compound & case & method & remark & result \\
\hline
SiIN(CH$_{3}$)$_{2}$ adsorbed on Si-terminated t-MoSi$_{2}$(112) & - & optB88-vdW//rev-vdW-DF2 & the same calculation in rev-vdW-DF2 missed its lab check; some starts fell apart, so it may be short-lived & formation energy against CH$_{4}$(g), NH$_{3}$(g), SiH$_{4}$(g), HI(g) and H$_{2}$(g) -0.61 eV \\
N_O in amorphous In-Ga oxide (In:Ga = 2:1) & O site whose first shell was In at 2.08, 2.14, 2.15 and 2.40 Å, electron chemical potential at the CBM, atomic chemical potentials set by ½N$_{2}$ and ½O$_{2}$ & DFT-HSE06 & a learned potential made the glass; not checked against measurements, and a related check on crystals missed; one site in one model & formation energy in charge state +1 5.96 eV; formation energy in charge state -1 4.16 eV \\
F on O's site in amorphous In-Ga oxide (In:Ga = 1:5) & at an O site originally bonded to Ga at 1.82 Å, Ga at 1.85 Å, In at 2.13 Å, Fermi level at the conduction band minimum, against ½F2 and ½O2 & DFT-r2SCAN & a learned potential made the glass; not checked against measurements; one site in one model; includes a lasting rearrangement of the glass & formation energy in charge state -1 1.20 eV \\
adsorbed CHC(O)O on Rh(211) & - & RPBE//rev-vdW-DF2 & the same calculation in rev-vdW-DF2 missed its lab check & formation energy relative to CH$_{4}$(g), H$_{2}$O(g) and H$_{2}$(g) 3.90 eV \\
Al/Ir-terminated IrAl(110) with adsorbed Al(CH$_{2}$CHCH$_{2}$)(C$_{2}$H$_{5}$) & - & optB88-vdW//rev-vdW-DF2 & the same calculation in rev-vdW-DF2 missed its lab check & formation energy (reference species: Al(s), CH$_{4}$(g), H$_{2}$(g)) 1.84 eV \\
surface-bound CH$_{3}$C(C)CH$_{2}$ on aluminum-terminated RuAl(100) & - & r2SCAN+rVV10//rev-vdW-DF2 & the same calculation in rev-vdW-DF2 missed its lab check & formation energy referenced to gas-phase CH$_{4}$ and H$_{2}$ 4.64 eV \\
Si/Ti-terminated Ti$_{5}$Si$_{3}$(0001) with adsorbed SiCl$_{2}$CH$_{3}$ & - & r2SCAN+rVV10//rev-vdW-DF2 & the same calculation in rev-vdW-DF2 missed its lab check; run without spin, with rev-vdW-DF2's change with spin added; the program warned about an electronic state & formation energy ΔE$_{f}$ with respect to gaseous CH$_{4}$, SiH$_{4}$, HCl and H$_{2}$ -4.15 eV \\
interstitial chlorine in amorphous indium gallium oxide (In:Ga = 1:1) & for E$_{F}$ at the CB minimum and ½Cl$_{2}$ as the reservoir, at the position where Cl settles at charge -1 as chloride, with bond distances to In of 2.59, 2.85 and 2.97 Å & DFT-HSE06 & a learned potential made the glass; not checked against measurements; one site in one model & formation energy in charge state -1 -0.73 eV \\
N on O's site in amorphous In-Ga-Zn oxide (In:Ga:Zn = 1:2:1) & at an O site originally bonded to Zn at 1.87 Å, Zn at 1.91 Å, In at 1.99 Å, Fermi level at the conduction band minimum, against ½N2 and ½O2 & HSE06 (relaxed in HSE06) & a learned potential made the glass; not checked against measurements, and a related check on crystals missed; one site in one model & formation energy in charge state -1 3.47 eV \\
Ni/Si-terminated NiSi(111) with adsorbed Ni(CH$_{2}$CHCH$_{2}$)(CH$_{2}$CHCH) & - & rev-vdW-DF2 & this method missed its lab check & formation energy (reference species: Ni(s), CH$_{4}$(g), H$_{2}$(g)) 4.01 eV \\
CN on CN-precovered Ru(0001) (precoverage 3.9 nm⁻²) & supercell area of 1.02 nm² & RPBE//rev-vdW-DF2 & the same calculation in rev-vdW-DF2 missed its lab check on clean surfaces & formation energy relative to CH$_{4}$(g), NH$_{3}$(g) and H$_{2}$(g) 2.83 eV; change in adsorption energy relative to the clean surface (positive = weaker binding) 0.54 eV \\
O interstitial in 1:4:1 (In:Ga:Zn) amorphous In-Ga-Zn oxide & site forming a peroxide O–O dimer in charge state 0, first O bound to In (2.19, 2.19 Å), second to Ga (1.87 Å) and In (2.27 Å), Fermi energy at the conduction band edge, with respect to ½O$_{2}$ & HSE06 (relaxed in HSE06) & a learned potential made the glass; not checked against measurements, and a related check on crystals missed; one site in one model; includes a lasting rearrangement of the glass; a lower form of another sort isn't counted & formation energy in charge state -1 -0.60 eV \\